Simulation summary

PBE+rVV10L predicts that the N_O defect in rutile hafnium(IV) oxide (1 in 16) has a net spin moment of the cell of 1 μB and a largest spin moment on one atom of 0.499 μB.
PBE+D3(BJ) gives the Bi_Te defect in ordered GaTe₀.₂₅Se₀.₅S₀.₂₅ in P3m1, trigonal (1 in 4) (remark: doubtful: the moment doesn't fit the electron count, so bands are partly filled on this k-mesh) a net spin moment of the cell of 0.559 μB and a largest spin moment on one atom of 0.140 μB.
PBEsol predicts that the Cuᵢ× defect in AlGa₂P₃ in P3m1, trigonal (24-atom cell) (remark: doubtful) has a net spin moment of the cell of 0.181 μB and a largest spin moment on one atom of 0.013 μB.
LDA gives the In_Zn defect (site 1 of 2) in 4H-zinc monosulfide in P6₃mc, hexagonal (1 in 16) (remark: doubtful: the moment doesn't fit the electron count, so bands are partly filled on this k-mesh) a net spin moment of the cell of 0.609 μB and a largest spin moment on one atom of 0.188 μB.
PBE gives the V_In× defect (site 2 of 3) in ordered Sc₀.₅In₀.₅N in Amm2, orthorhombic (24-atom cell) (remark: doubtful: the moment doesn't fit the electron count, so bands are partly filled on this k-mesh) a net spin moment of the cell of 0.736 μB and a largest spin moment on one atom of 0.103 μB.
PBEsol predicts that the Zn_Al defect (site 2 of 2) in Al₂InScO₆ in R3, rhombohedral (1 in 8) has a net spin moment of the cell of 0.999 μB and a largest spin moment on one atom of 0.103 μB.
RPBE+D3 predicts that the V_Ga× defect (site 3 of 3) in AlGa₃In₂P₆ in P3m1, trigonal (36-atom cell) (remark: doubtful) has a net spin moment of the cell of 0.125 μB and a largest spin moment on one atom of 0.029 μB.
WC gives the Ga_Si defect in ordered CdGe₀.₅Si₀.₅O₃ in R3, rhombohedral (1 in 4) a net spin moment of the cell of 1 μB and a largest spin moment on one atom of 0.081 μB.
PBE predicts that the V_Al× defect (site 1 of 2) in Al₂ScGaO₆ in R3, rhombohedral (40-atom cell) has a net spin moment of the cell of 3.001 μB and a largest spin moment on one atom of 0.328 μB.
PBEsol predicts that the V_Se× defect in zinc diselenite (ZnSe₂O₅) in Pbcn, orthorhombic (32-atom cell) has a net spin moment of the cell of 1.942 μB and a largest spin moment on one atom of 1.008 μB.
PBE gives the Al_Sn defect in ilmenite-type zinc tin trioxide (1 in 8) a net spin moment of the cell of 0.999 μB and a largest spin moment on one atom of 0.085 μB.
PBEsol gives the Mn_Ag defect in sylvanite (AgAuTe₄) (1 in 4) (remark: doubtful: the moment doesn't fit the electron count, so bands are partly filled on this k-mesh) a net spin moment of the cell of 2.878 μB and a largest spin moment on one atom of 2.768 μB.
PBE gives Ga substituting for Si in ZrSiO4 in F-43m (1 in 4) a net spin moment of the cell of 0.986 μB and a largest spin moment on one atom of 0.064 μB.
PBEsol gives the N_O defect (site 1 of 4) in orthorhombic lanthanum orthotantalate (12.5% N) a net spin moment of the cell of 1 μB and a largest spin moment on one atom of 0.260 μB.
PBEsol predicts that the Clᵢ× defect in rock-salt rubidium chloride in Fm3̄m, cubic (32-atom cell) (remark: doubtful) has a net spin moment of the cell of 1 μB.
r2SCAN gives the Te_Br defect in wurtzite silver monobromide in P6₃mc, hexagonal (1 in 24) a net spin moment of the cell of 1 μB and a largest spin moment on one atom of 0.186 μB.
PBEsol gives the Se_Cl defect (site 1 of 2) in Rb₄HCl₃ in P4/mmm, tetragonal (1 in 12) a net spin moment of the cell of 1 μB.
PBE+D3 predicts that a neutral In vacancy in InGa3Se4 in P3m1 (32-atom cell) (remark: doubtful: the moment doesn't fit the electron count, so bands are partly filled on this k-mesh) has a net spin moment of the cell of 0.773 μB and a largest spin moment on one atom of 0.249 μB.
PBEsol gives the Tl_Cd defect (site 2 of 2) in VInCd₂As₄ in I4̄, tetragonal (1 in 8) (remark: doubtful: the moment doesn't fit the electron count, so bands are partly filled on this k-mesh) a net spin moment of the cell of 0.704 μB and a largest spin moment on one atom of 0.278 μB.
WC predicts that the V_Li× defect (4-fold site) in alpha-LiH₂N in I4̄, tetragonal (32-atom cell) has a net spin moment of the cell of 1 μB and a largest spin moment on one atom of 0.074 μB.
PBE gives the Te_Br defect in rock-salt lithium bromide (1 in 16) a net spin moment of the cell of 1 μB and a largest spin moment on one atom of 0.299 μB.
PBE gives the Si_As defect in ZnMg₃KAsO₃ in Amm2, orthorhombic (1 in 4) a net spin moment of the cell of 1.001 μB and a largest spin moment on one atom of 0.209 μB.
PBE predicts that the Ga_Sb× defect (next to 1 Ga and 3 In) in CuPt-ordered In₀.₅Ga₀.₅Sb in R3m, rhombohedral (28-atom cell) (remark: doubtful) has a net spin moment of the cell of 0.230 μB and a largest spin moment on one atom of 0.019 μB.
PBEsol predicts that the V_Na× defect in Na₃SbO₃ in I4̄3m, cubic (28-atom cell) has a net spin moment of the cell of 0.992 μB and a largest spin moment on one atom of 0.072 μB.
PBE gives the V_Ti× defect in TiYSi in P4/nmm, tetragonal (24-atom cell) (remark: doubtful) a net spin moment of the cell of 2.437 μB.
r2SCAN gives the Co_Fe defect in FeKSe₂ in C2/c, monoclinic (1 in 8) a net spin moment of the cell of 1 μB and a largest spin moment on one atom of 3.336 μB.
PBE gives the V_Si× defect (site 2 of 3) in ordered Ge₁.₅Si₁.₅N₄ in Pm, monoclinic (28-atom cell) a net spin moment of the cell of 4.001 μB and a largest spin moment on one atom of 0.659 μB.
PBEsol gives the Si_Bi defect in a sheet of dibismuth tritelluride (Bi₂Te₃) (12.5% Si) (remark: doubtful: the moment doesn't fit the electron count, so bands are partly filled on this k-mesh) a net spin moment of the cell of 0.778 μB and a largest spin moment on one atom of 0.103 μB.
r2SCAN gives the N_O defect in caesium iodate (CsIO₃) in R3m, rhombohedral (1 in 27) a net spin moment of the cell of 1 μB and a largest spin moment on one atom of 0.631 μB.
PBE gives a neutral Mo interstitial in Ba2MnMoO6 in I4/mmm (30-atom cell) (remark: doubtful: the moment doesn't fit the electron count, so bands are partly filled on this k-mesh) a net spin moment of the cell of 12.77 μB and a largest spin moment on one atom of 4.237 μB.
PBEsol predicts that Mn substituting for Si in Ge3Si in P-1 (1 in 8) has a net spin moment of the cell of 3 μB and a largest spin moment on one atom of 2.971 μB.
PBE gives a neutral F vacancy (3-fold site) in LiCoF4 in P21/c (36-atom cell) (remark: not the ground state; doubtful) a net spin moment of the cell of 19 μB.